First-principles data

According to r2SCAN, an O atom (bonded to 3 Ga at 1.86 to 1.88 Å) in amorphous InGaZnO4 (cooled at 3 K/ps) (defect-free, quenched sample 3) (remark: such values missed their lab check; a learned potential made the glass) has a quadrupole coupling C_Q of ¹⁷O of 6.35 MHz and a field-gradient asymmetry η of 0.17.